Calculated properties

According to HSE06 on r2SCAN geometries, an O atom (bonded to 1 In, 2 Ga and 1 Zn; to 2 Ga and 1 Zn without the defect; 3.09 Å from the defect) at interstitial H (charge +1; as a hydroxyl; nearest metals Ga at 2.4 Å, Ga at 2.6 Å, Ga at 2.8 Å, In at 3.1 Å and Zn at 3.1 Å) in amorphous In-Ga-Zn oxide (In:Ga:Zn = 2:1:1) (remark: such values missed their lab check; a learned potential made the glass) has a ¹⁷O quadrupole coupling constant (C_Q) of -3.90 MHz. According to harmonic transition-state theory on rev-vdW-DF2, the reaction TaH2(NH3)Cp2* → TaH(NH3)Cp2* + H* on N-terminated ε-TaN(10-11) (remark: this method missed its lab check on barriers; an adsorbate's ring lies on the surface, and has nearly left its metal) has a log10 of the rate constant of the forward reaction in s⁻¹ at 200 °C of 7.6, a log10 of the rate constant of the forward reaction in s⁻¹ at 300 °C of 8.6, a log10 of the rate constant of the forward reaction in s⁻¹ at 400 °C of 9.3 and a 300 °C reverse rate constant per site at unit coverages, log10(k/s⁻¹) of 3.8. At the RPBE//rev-vdW-DF2 level, the reaction SiH3N(CH3)2* → SiH2N(CH3)2* + H* on Si-terminated PtSi(011) (axes b < a < c) precovered with 6.3 Cl per nm² (1.58 nm² cell) shows an apparent activation energy relative to the gas-phase reactant of 2.50 eV. According to rev-vdW-DF2, the band of the Hf-N stretch of N bonded to two C and Hf (mixed with the N-C stretch of CH2 bonded to C and N; the 2nd highest in wavenumber of 3 such; one mode per cell) at the reacting site after the step O-H* + Hf(NEtMe)4 → O-Hf(NEtMe)3* + HNEtMe on Ge(100)-(2×1) surface made up of H–Ge–Ge–OH dimers with all OH groups on one side of the row (cell area 1.3 nm²) (remark: the product may have lower forms) has an average length of the stretching bonds of 2.060 Å. According to r²SCAN, oxygen trapped by the tantalum vacancy in TaSi2 in #180 (O coordinated by 3 Si) (remark: rough, from a coarse k-mesh) has a V_rel of -0.1 Å^3. At the r²SCAN level, Al3Sc in #221 (L1_2 ordered cubic structure, compression along [111] under uniaxial stress (other components relaxed)) shows a transverse strain perpendicular to the loading direction and to [1-10] at 0.8% compressive strain of 0.1 %, a transverse strain perpendicular to the loading direction and to [1-10] at 2% compressive strain of 0.3 %, a transverse strain perpendicular to the loading direction and to [1-10] at 4% compressive strain of 0.7 %, a transverse strain perpendicular to the loading direction and to [1-10] at 6% compressive strain of 1.3 %, a transverse strain perpendicular to the loading direction and to [1-10] at 8% compressive strain of 1.9 % and a transverse strain perpendicular to the loading direction and to [1-10] at 10% compressive strain of 2.5 %. According to HSE06 on r2SCAN geometries, an In atom (bonded to 6 O; 3.69 Å from the defect) at an O vacancy holding one H (charge +1; as H on metal; the missing O was bonded to 3 In; nearest metals In at 2.1 Å, In at 2.2 Å, In at 2.9 Å, In at 3.7 Å and In at 3.7 Å) in In-Ga-Zn oxide (amorphous, 4:1:1 metal atomic ratio) (remark: such values missed their lab check, which had only other elements; a learned potential made the glass) has a C_Q(¹¹⁵In) of 325 MHz. According to r²SCAN, interstitial Ge in amorphous Hf41Si11N48 (starting positions at the largest voids, after relaxation, mean over sites) (remark: a learned potential made the glass) has a Bader charge of Ge at the saddle point of the lowest-barrier hop of -0.61 e, a V_B(Ge) at the TS of the lowest-E_a hop of 23.4 Å^3, an atomic magnetic moment of Ge at the saddle of the minimum-barrier hop of 0 Bohr magnetons and a d_min(Ge–X), X = any atom, at the lowest-energy-barrier saddle point of 2.11 Å. At the RPBE//rev-vdW-DF2 level, CH3 adsorbed on Ru(0001) precovered with 3.1 Me-amd per nm² (1.59 nm² cell, Me-amd: N,N'-dimethylacetamidinate) (remark: the same calculation in rev-vdW-DF2 missed its lab check on clean surfaces) shows an adsorption energy E_ads (negative = bound) of -0.68 eV. At the PBEsol ΔSCF on r2SCAN geometries level, Ti_Zr–O_i in monoclinic ZrO2 (charge +2, atom: O with 2 O at 1.46 to 1.48 Å, 1 Ti at 2.22 Å and 1 Zr at 2.69 Å, part of the defect) (remark: such values missed their lab check; less sure, as charge may have moved towards the hole) shows an O 1s XPS chemical shift vs. the mean of all oxygen sites in the defect-free crystal of 5.28 eV. According to r²SCAN, Al2O3/Al0.25Ga0.75N(0001) interface with a nearby aluminum vacancy (interface 1: Ga-polar Al0.25Ga0.75N(0001) against Al2O3, site 0.8 Å into Al0.25Ga0.75N with 3 N and 1 O neighbours) (remark: one site in one model; a metastable level in HSE06; includes a wider rearrangement of the stack; not converged with the cell's size; a broken-symmetry spin state; the same calculation in HSE06 missed its lab check) has a (+1/0) charge transition level above the VBM of Al0.25Ga0.75N of 1.69 eV. At the r2SCAN+rVV10 with HSE06 band edges level, an O_Te center in Bi3SbTe6 in #166 (chemically ordered alloy, 6c lattice site, 3-fold coordinated by Bi at an average of 3.07 Å, atoms exchanged with the pure elemental phases) (remark: a lower state may be missing; not checked against measurements) shows a formation energy for E_F in the middle of the band gap of -0.61 eV and a thermodynamically stable charge state at E_F = E_VBM + E_g/2 of 0.00 e. At the CCSD(T)//ωB97X-D3(BJ) level, Sn(CH3)4 + SiF2 → Sn(SiF2CH3)(CH3)3 (insertion, gas phase) (remark: the same calculation in ωB97M-V missed its lab check on activation energies; its basis overbinds saddles with such heavy atoms, so the barrier is probably too low) shows an activation enthalpy at 298 K relative to the separated reactants on the singlet surface of 79.3 kJ/mol. At the HSE level, a Li_Al center in ordered AlSb0.125As0.875 in #216 (site 16e of an ordered alloy, 4 As neighbours, ⟨d⟩ = 2.48 Å) (remark: a further charge may be stable) shows a maximum stable charge state of 0.00 e and a lower limit of the stable charge states of -2 e. At the HSE level, interstitial C near the interface between nitrided SiO2 and the (11-20) face of 4H-SiC (0.9 Å into the 4H-SiC from interface 2, bonded to 1 O at charge +2, bonded to 1 N + 3 Si at charge -2) (remark: one site in one model) shows a net spin magnetic moment in charge state 0 of 0.00 Bohr magnetons, a shortest bond length of the C atom, to N, charge state 0 of 1.258 Å and a partial charge of the carbon atom from intrinsic atomic orbitals, charge state 0 of -0.34 e. At the r²SCAN level, an O atom (bonded to 1 In and 2 Ga; 2.96 Å from the defect) at an O vacancy holding one H (charge -1; as H on metal; the missing O was bonded to 1 In, 2 Ga and 1 Zn; nearest metals Zn at 1.9 Å, Ga at 1.9 Å, In at 2.5 Å, Ga at 2.9 Å and Ga at 3.1 Å) in amorphous InGaZnO4 (remark: not checked against measurements; a learned potential made the glass; it may ionize in a larger cell; metals trap two of the electrons, and in HSE06 such forms are almost never as stable as charge +1; includes a lasting rearrangement of the glass; without the cell's charged background, about 0.2 eV higher per unit of positive charge; with the core hole its sign may differ) shows an initial-state O 1s core-level shift (CLS) from the mean O binding energy in the defect-free film of 0.68 eV and an initial-state contribution to the O 1s binding energy shift, referenced to the same atom with no defect present of 0.16 eV.